{"formula": "4H-SiC", "case": "Ga–F defect pair (Ga_Si–Fᵢ), in its lowest form at each charge", "xc": "DD-r2SCAN", "remark": "not checked against measurements", "P_min (q = 0), lowest principal value of the elastic dipole tensor Pij (P > 0 for expansion) [eV]": 11.6, "intermediate eigenvalue of the elastic dipole tensor in charge state 0 (positive for lattice expansion) [eV]": 14.4, "P1 in the 0 charge state (elastic dipole principal values ordered P1 ≥ P2 ≥ P3, positive for dilatation of the crystal) [eV]": 35.8}
{"formula": "HfZrO4", "sg": "Pc", "case": "N on O's site next to Y on Hf's site, an ordered alloy, in its lowest form at each charge", "xc": "r²SCAN", "remark": "not checked against measurements", "lowest diagonal component of the elastic dipole tensor in its principal axes, for charge state +2 and a Fermi level at the valence band edge (positive if it swells the crystal) [eV]": 9.5, "intermediate principal value of the elastic dipole tensor (positive = expansive) for charge state +2, Fermi level at the VBM [eV]": 19.6, "elastic dipole tensor, max. principal value (q = +2, EF at VBM, > 0 for expansion) [eV]": 20.9}
{"formula": "low quartz (SiO₂)", "case": "Sn–vacancy defect pair (Sn_Si–Vac_O), in its lowest form at each charge", "xc": "r²SCAN", "remark": "the supercell may bias an open shell's anisotropy; not checked against measurements", "lowest diagonal component of the elastic dipole tensor in its principal axes, for charge state -1 and a Fermi level at the valence band edge (positive if it swells the crystal) [eV]": -1.5, "intermediate principal value of the elastic dipole tensor (positive = expansive) for charge state -1, Fermi level at the VBM [eV]": 3.2, "elastic dipole tensor, max. principal value (q = -1, EF at VBM, > 0 for expansion) [eV]": 6.7}
{"formula": "beta-Si3N4", "sg": "P63/m", "case": "Ge on Si's site next to a vacancy of N, in its lowest form at each charge", "xc": "r²SCAN", "remark": "not checked against measurements", "lowest diagonal component of the elastic dipole tensor in its principal axes, for charge state +1 and a Fermi level at the valence band edge (positive if it swells the crystal) [eV]": -7.6, "intermediate principal value of the elastic dipole tensor (positive = expansive) for charge state +1, Fermi level at the VBM [eV]": 1.0, "elastic dipole tensor, max. principal value (q = +1, EF at VBM, > 0 for expansion) [eV]": 15.1}
{"formula": "rutile SnO2", "sg": "P42/mnm", "case": "Fe on Sn's site, in its lowest form at each charge", "xc": "DD-r2SCAN", "remark": "the supercell may bias an open shell's anisotropy; not checked against measurements", "lowest diagonal component of the elastic dipole tensor in its principal axes, for charge state +1 and a Fermi level at the valence band edge (positive if it swells the crystal) [eV]": -15.8, "intermediate principal value of the elastic dipole tensor (positive = expansive) for charge state +1, Fermi level at the VBM [eV]": -15.2, "elastic dipole tensor, max. principal value (q = +1, EF at VBM, > 0 for expansion) [eV]": -9.6}
{"formula": "α-Al₂O₃", "sg": "R3̄c", "case": "Mg–Mg defect pair (Mg_Al–Mg_Al), in its lowest form at each charge", "xc": "HSE06", "remark": "the supercell may bias an open shell's anisotropy; not checked against measurements", "P_min (q = 0), lowest principal value of the elastic dipole tensor Pij (P > 0 for expansion) [eV]": 10.0, "intermediate eigenvalue of the elastic dipole tensor in charge state 0 (positive for lattice expansion) [eV]": 18.6, "P1 in the 0 charge state (elastic dipole principal values ordered P1 ≥ P2 ≥ P3, positive for dilatation of the crystal) [eV]": 21.2}
{"formula": "argutite (GeO₂)", "case": "substitutional Hg impurity at the Ge site (Hg_Ge), in its lowest form at each charge", "xc": "HSE06", "remark": "the supercell may bias an open shell's anisotropy; not checked against measurements", "P_min (q = 0), lowest principal value of the elastic dipole tensor Pij (P > 0 for expansion) [eV]": 13.6, "intermediate eigenvalue of the elastic dipole tensor in charge state 0 (positive for lattice expansion) [eV]": 18.2, "P1 in the 0 charge state (elastic dipole principal values ordered P1 ≥ P2 ≥ P3, positive for dilatation of the crystal) [eV]": 25.3}
{"formula": "cubic GaP", "case": "S–vacancy defect pair (S_P–Vac_P), in the lowest form on its migration path", "xc": "r²SCAN", "remark": "a rival form or path lies close; not checked against measurements", "lowest diagonal component of the elastic dipole tensor in its principal axes, for charge state -2 and a Fermi level at the valence band edge (positive if it swells the crystal) [eV]": -13.4, "intermediate principal value of the elastic dipole tensor (positive = expansive) for charge state -2, Fermi level at the VBM [eV]": 1.6, "elastic dipole tensor, max. principal value (q = -2, EF at VBM, > 0 for expansion) [eV]": 3.4}
{"formula": "bromellite (BeO)", "case": "F–vacancy defect pair (F_O–Vac_O), in its lowest form at each charge", "xc": "HSE06", "remark": "not checked against measurements", "lowest diagonal component of the elastic dipole tensor in its principal axes, for charge state +1 and a Fermi level at the valence band edge (positive if it swells the crystal) [eV]": -2.9, "intermediate principal value of the elastic dipole tensor (positive = expansive) for charge state +1, Fermi level at the VBM [eV]": -1.7, "elastic dipole tensor, max. principal value (q = +1, EF at VBM, > 0 for expansion) [eV]": 5.4}
{"formula": "rhombohedral LaAlO3", "sg": "R-3c", "case": "Sr on La's site next to interstitial H, in its lowest form at each charge", "xc": "r²SCAN", "remark": "rough, as the host's stress is far from linear; the pair may not be bound; not checked against measurements", "lowest diagonal component of the elastic dipole tensor in its principal axes, for charge state -2 and a Fermi level at the valence band edge (positive if it swells the crystal) [eV]": -1.9, "intermediate principal value of the elastic dipole tensor (positive = expansive) for charge state -2, Fermi level at the VBM [eV]": 12.4, "elastic dipole tensor, max. principal value (q = -2, EF at VBM, > 0 for expansion) [eV]": 14.8}
{"formula": "bixbyite In₂O₃", "sg": "Ia3̄", "case": "Ga–F defect pair (Ga_In–Fᵢ), in its lowest form at each charge", "xc": "r²SCAN", "remark": "the supercell may bias an open shell's anisotropy; not checked against measurements", "P_min (q = 0), lowest principal value of the elastic dipole tensor Pij (P > 0 for expansion) [eV]": -5.0, "intermediate eigenvalue of the elastic dipole tensor in charge state 0 (positive for lattice expansion) [eV]": -1.5, "P1 in the 0 charge state (elastic dipole principal values ordered P1 ≥ P2 ≥ P3, positive for dilatation of the crystal) [eV]": 3.7}
{"formula": "Si2N2O", "sg": "Cmc21", "case": "B on Si's site next to C on N's site, in its lowest form at each charge", "xc": "DD-r2SCAN", "remark": "the pair may not be bound; not checked against measurements", "lowest diagonal component of the elastic dipole tensor in its principal axes, for charge state -2 and a Fermi level at the valence band edge (positive if it swells the crystal) [eV]": -1.3, "intermediate principal value of the elastic dipole tensor (positive = expansive) for charge state -2, Fermi level at the VBM [eV]": 3.3, "elastic dipole tensor, max. principal value (q = -2, EF at VBM, > 0 for expansion) [eV]": 4.6}
{"formula": "cubic Y₂O₃", "case": "Zr–vacancy defect pair (Zr_Y–Vac_O), in its lowest form at each charge", "xc": "DD-r2SCAN", "remark": "not checked against measurements", "lowest diagonal component of the elastic dipole tensor in its principal axes, for charge state +1 and a Fermi level at the valence band edge (positive if it swells the crystal) [eV]": -7.1, "intermediate principal value of the elastic dipole tensor (positive = expansive) for charge state +1, Fermi level at the VBM [eV]": -5.6, "elastic dipole tensor, max. principal value (q = +1, EF at VBM, > 0 for expansion) [eV]": -3.8}
{"formula": "monoclinic ZrO₂", "sg": "P2₁/c", "case": "Ge–Mg defect pair (Ge_Zr–Mg_Zr), in its lowest form at each charge", "xc": "DD-r2SCAN", "remark": "the pair may not be bound; not checked against measurements", "lowest diagonal component of the elastic dipole tensor in its principal axes, for charge state -4 and a Fermi level at the valence band edge (positive if it swells the crystal) [eV]": 6.7, "intermediate principal value of the elastic dipole tensor (positive = expansive) for charge state -4, Fermi level at the VBM [eV]": 11.5, "elastic dipole tensor, max. principal value (q = -4, EF at VBM, > 0 for expansion) [eV]": 30.6}
{"formula": "CuAu-I ordered InGaAs₂", "case": "substitutional Fe impurity at the Ga site (Fe_Ga), an ordered alloy, in its lowest form at each charge", "xc": "r²SCAN", "remark": "not checked against measurements", "lowest diagonal component of the elastic dipole tensor in its principal axes, for charge state -1 and a Fermi level at the valence band edge (positive if it swells the crystal) [eV]": -1.1, "intermediate principal value of the elastic dipole tensor (positive = expansive) for charge state -1, Fermi level at the VBM [eV]": -1.1, "elastic dipole tensor, max. principal value (q = -1, EF at VBM, > 0 for expansion) [eV]": -0.2}
{"formula": "wurtzite GaN", "sg": "P6₃mc", "case": "Be–Fe defect pair (Be_Ga–Fe_Ga), in its lowest form at each charge", "xc": "r²SCAN", "remark": "not checked against measurements", "lowest diagonal component of the elastic dipole tensor in its principal axes, for charge state +1 and a Fermi level at the valence band edge (positive if it swells the crystal) [eV]": -10.9, "intermediate principal value of the elastic dipole tensor (positive = expansive) for charge state +1, Fermi level at the VBM [eV]": -7.0, "elastic dipole tensor, max. principal value (q = +1, EF at VBM, > 0 for expansion) [eV]": -4.7}